Calculated properties

compound, symmetry, system, functional, remark, result
magnesium tin fluoride (MgSnF6), R-3, "Bi(Sn), 1/4 substitution", HLE16, -, total spin magnetic moment of the cell 0.997 Bohr magnetons
Au2SbF8, C2/m, -, r2SCAN+D3(BJ), -, electronic density of states near the Fermi level (within about 0.4 eV) 0.066 states/eV per atom
Cu5Sn, Cmmm, "(100) surface, 7.6 Å film", r2SCAN, -, nearest-neighbor distance averaged over all atoms 2.492 angstrom; geometric slab thickness excluding atomic radii 6.294 angstrom; minimum distance between any two atoms 2.413 angstrom
(100)-oriented Ag2Cs3Cl3Br2 surface, I4/mmm, t_film = 10.2 Å, HSE06, -, theoretical electronic band gap 3.5 eV
zinc chromium aluminum oxide (Zn2CrAl3O8), R-3m, -, LDA, -, theoretical width of the largest electronic gap close to E_F 1.924 eV; theoretical energy gap between occupied and unoccupied states 1.924 eV
intermetallic Ca4Mg, I4/m, -, rev-vdW-DF2, -, electronic density of states near the Fermi level (within about 0.2 eV) 1.222 states/eV per atom
In7GaTe4Se4, Pm, -, rVV10, -, theoretical energy gap between occupied and unoccupied states 0.031 eV
(010)-oriented intermetallic Pd5Au2Zn2 surface, C2/m, t_film = 4.0 Å, PBEsol, -, workfunction 5.2 eV
(010)-oriented Ga6P2As3Sb surface, Cm, t_film = 12.0 Å, r2SCAN, -, theoretical electronic band gap 1.3 eV
(10-11)-oriented intermetallic Ir4Rh surface, R-3m, t_film = 9.3 Å, mBEEF, -, theoretical electronic band gap 0.0 eV
zirconium titanium selenide (ZrTiSe4), P2/m, "S(Se) (next to 2 Ti and 1 Zr), 1/16 substitution", r2SCAN+SOC, -, electronic density of states near the Fermi level (within about 0.4 eV) 0.199 states/eV per atom
titanium aluminum nitride (Ti6Al2N), P-3m1, "neutral Ti(Al), simulation box of 27 atoms", r2SCAN+rVV10, -, electronic density of states near the Fermi level (within about 0.4 eV) 0.896 states/eV per atom
strontium gold silicide (SrAuSi), P-6m2, "Ga(Si), 1/8 substitution", r2SCAN+SOC, -, electronic density of states near the Fermi level (within about 0.4 eV) 0.495 states/eV per atom
(10-10)-oriented intermetallic Mg6PtAg2 surface, P-3m1, t_film = 8.1 Å, PBEsol, "doubtful: the cells may differ in a second way, such as a distortion that only some of them made, so their differences needn't come from the stated change", γ_surf 0.9 J/m²
intermetallic WMn4Al, F-43m, "Fe(Mn), 1/16 substitution", r2SCAN, doubtful: it includes the strain energy of another functional's geometry, substitutional energy -0.1 eV
VIrCuGa, F-43m, "(110) surface, 6.3 Å film", r2SCAN, "doubtful: the cells may be in different spin or electronic states, so their differences needn't come from the stated change", γ_surf 1.9 J/m²
Mg2WMoO6, R3, "Ca substituting for Mg (site 1 of 2), 1 in 8", optB88-vdW+U, -, electronic density of states near the Fermi level (within about 0.4 eV) 0.330 states/eV per atom; electron spin polarization in an energy window around E_F -80.19 %; total spin magnetic moment of the cell 7.987 Bohr magnetons; highest spin moment of any atom 2.508 Bohr magnetons
Ti2TaMn3, P4/mmm, "(110) surface, 8.4 Å film", r2SCAN, doubtful, electronic density of states near the Fermi level (within about 0.2 eV) 0.808 states/eV per atom; electron spin polarization in an energy window around E_F -50.40 %; highest spin moment of any atom 3.299 Bohr magnetons
rhombohedral AlLaO3, R-3c, "Ni(Al), 7.14% Ni doping", vdW-DF2, -, total spin magnetic moment of the cell 0.999 Bohr magnetons; highest spin moment of any atom 0.766 Bohr magnetons
(11-20)-oriented intermetallic FePd3 surface, R-3m, t_film = 5.4 Å, LDA, -, net spin moment 1.0 Bohr magnetons per atom
(10-10)-oriented intermetallic YScIr surface, P-62m, t_film = 6.1 Å, r2SCAN, -, electronic density of states near the Fermi level (within about 0.2 eV) 1.102 states/eV per atom
calcium zinc platinum germanide (CaZnPtGe2), I-4m2, -, PBEsol, -, E_form -0.6 eV/atom
Ga2Si2O7, C2/m, -, PBEsol, -, cell volume per atom 10 Å³ per atom
iron fluoride (FeF2), Pa-3, "Cu(Fe), 1/16 substitution", PBEsol, -, substitutional energy 0.1 eV
KCuS, Pnma, -, RS-DDH, -, theoretical width of the largest electronic gap close to E_F 3.974 eV; theoretical energy gap between occupied and unoccupied states 3.974 eV
(101)-oriented intermetallic Sr2PdIn2Sn4 surface, I4/mmm, t_film = 22.7 Å, HSE06, -, electronic density of states near the Fermi level (within about 0.2 eV) 0.341 states/eV per atom
intermetallic Hf2MnRh, P4/mmm, -, PBEsol, without LO-TO splitting, highest optical phonon frequency at Γ 239 cm^-1
niobium tungsten carbide (Nb4W2C5), C2, "N(C) (site 4 of 5), 1/15 substitution", r2SCAN, -, "length of lattice vector a 5.409 angstrom; unit-cell edge length b 9.478 angstrom; c 5.380 angstrom; ⟨d_NN⟩ (dopant site, 6-fold coordination) 2.213 angstrom; volumetric strain based on volume per atom -0.242 %"
cesium rubidium copper antimonide (Cs4RbCuSb2), R-3m, "(11-20)-oriented surface, t_film = 12.7 Å", HSE12, -, CBM depth below vacuum 1.4 eV
Cd3HgS3Se, Cm, "(010) surface, 8.4 Å film", r2SCAN, -, CBM depth below vacuum 4.3 eV
Rb2CdCl2Br2, I4/mmm, -, PBEsol, without LO-TO splitting, highest optical phonon frequency at Γ 239 cm^-1
NaRhSe2, R-3m, "(11-20) surface, 7.6 Å film", TM, doubtful: it includes the strain energy of another functional's geometry, γ_surf 1.0 J/m²